* Co4SiY in P-6m2: r2SCAN meta-GGA (remark: doubtful: it includes the strain energy of another functional's geometry) enthalpy of formation -0.3 eV atom⁻¹
* AsMg6P3 in R-3m: PET-OMAD-S (machine-learned potential) enthalpy of formation -0.5 eV atom⁻¹
* AgNaO in F-43m: r2SCAN meta-GGA enthalpy of formation -0.7 eV atom⁻¹
* HfPtS4 in P2/m: PET-OMAD-S+D3(BJ) (machine-learned potential) enthalpy of formation -1.0 eV atom⁻¹